Crystal	Space group	Case	Functional	Local spin population from Voronoi analysis [electrons]
monoclinic HfO<sub>2</sub>	P2<sub>1</sub>/c	substitutional Au on the Hf site (Au<sub>Hf</sub>), charge -2, spin 1/2, about C1 symmetry, nucleus: Hf with 7 O at 1.99 to 2.27 Å, 3.66 Å from the atom with the most spin	PBEsol on HSE06 geometries	0.008
4H-SiC	-	O–B defect pair (O<sub>C</sub>–B<sub>C</sub>), 4H polytype, charge 0, spin 1/2, on the hexagonal site of C and the quasi-cubic site of C, about Cs symmetry, nucleus: Si with 4 C at 1.86 to 1.89 Å, 2.9 Å from the atom with the most spin, mean of 2 alike	DD-PBE0 on HSE06 geometries	0.026